First-principles data

We ran hybrid DFT (HSE06) on BaSrIn4P4 (P2/m) (remark: doubtful: it includes the strain energy of another functional's geometry) and found that its ΔE_mix vs. R-3m SrIn₂P₂ and R-3m BaIn₂P₂ is 3.860 meV per atom.